Computed values

1. LiMn₂ScSe₄ (No. 14): r2SCAN+rVV10 magnetic moment 0.00 μB/atom